DFT results

## TiCl on a C54 TiSi₂(131) surface terminated by both Si and Ti atoms (indexed with a < b < c)
rev-vdW-DF2 results
remark: this method missed its lab check
formation energy (against Ti(s), HCl(g) and H2(g)): -2.37 eV

## decomposition of adsorbed COOH to adsorbed CO and adsorbed OH on the Ru(10-15) surface
optB88-vdW//rev-vdW-DF2 results
remark: the same calculation in rev-vdW-DF2 missed its lab check
activation barrier from the adsorbed reactant: 0.35 eV